## LaGaOS2 (No. 57), (111) face, outermost layer GaS2, subsurface O
r²SCAN results
theoretical surface electronic gap: 2.33 eV

## Y6IrO12 (No. 148), (10-11) face, outermost layer O, subsurface O and Y, from the bulk band edges
r²SCAN results
EA: 4.95 eV

## Nb2S9 (No. 2), H interstitial
HSE results
donor level (0/+) above E_v: 0.54 eV
donor level (0/+) below E_c: 1.50 eV
acceptor level (-/0) above E_v: 0.65 eV
acceptor level (-/0) below E_c: 1.40 eV

## monoclinic HfO2 (P21/c), O vacancy, site 4e at 0.43 0.17 0.66, in the growth that favours it most
r²SCAN with HSE06 band edges results
remark: further charges may be stable
defect formation enthalpy with the Fermi energy at midgap: -0.72 eV